Simulation summary

Calculations on an O atom (bonded to 3 In and 1 Ga; 3.31 Å from the defect) at interstitial H (charge -1; as a hydroxyl; nearest metals Zn at 2.1 Å, Ga at 2.4 Å, In at 2.5 Å, Zn at 2.6 Å and Zn at 2.7 Å) in amorphous form of InGaZnO4 with DFT-r2SCAN (remark: not checked against measurements; a learned potential made the glass; metals trap two of the electrons, and in HSE06 such forms are almost never as stable as charge +1; includes a lasting rearrangement of the glass; without the cell's charged background, about 0.2 eV higher per unit of positive charge; with the core hole its sign may differ) yield an O 1s XPS binding energy shift (initial-state approximation) referenced to the mean of all O sites in the defect-free film of 0.25 eV and an initial-state O 1s core-level binding energy shift relative to the same atom in the defect-free structure of 0.18 eV.